Simulation summary

Q: What does harmonic transition-state theory on RPBE//rev-vdW-DF2 give for the reaction SiI3OC(CH3)(CHC(CH3)(O))* → acac* + SiI3* on Co/Si-terminated CoSi(100) (acac: acetylacetonate) (remark: a lower, chelated state may have been missed; only an estimate, as no saddle converged; further bonds break past the saddle)?
A: The 200 °C forward rate constant, log10(k/s⁻¹) is 8.9, the 300 °C forward rate constant, log10(k/s⁻¹) is 9.8 and the 400 °C forward rate constant, log10(k/s⁻¹) is 10.5.

Task: estimate the harmonic transition-state theory on optB88-vdW//rev-vdW-DF2 result for the reaction Si<sub>2</sub>H<sub>6</sub>* + Cl* → SiH<sub>3</sub>SiH<sub>2</sub>* + HCl* on Rh(111) precovered with 4.0 Cl per nm² (cell cross-section 1.01 nm^2) (remark: the same calculation in rev-vdW-DF2 missed its lab check on clean surfaces' barriers; it may split as it lands; the path may rise further; only an estimate, as no saddle converged; further bonds break past the saddle).
Answer: log10(k<sub>f</sub>/s⁻¹) at 200 °C, per site at unit coverages 12.5, log10(k<sub>f</sub>/s⁻¹) at 300 °C, per site at unit coverages 12.4 and log10(k<sub>f</sub>/s⁻¹) at 400 °C, per site at unit coverages 12.4